DFT results

low-cristobalite aluminum orthophosphate was studied in the RPA on formation and cohesion (on r2SCAN's orbitals), where its random-phase-approximation (RPA) formation energy equals -2.86 eV/atom and its RPA atomization energy per atom equals 5.60 eV/atom. As measured, AlPO4 (phase not stated) has a formation enthalpy of -1733.8 kJ/mol (single crystal, 298 K).
Within the RPA on formation and cohesion (on r2SCAN's orbitals), rhombohedral intermetallic ScPd4Ga3 (No. 146) is found to have a random-phase-approximation (RPA) formation energy of -0.82 eV/atom and a RPA atomization energy per atom of 4.12 eV/atom.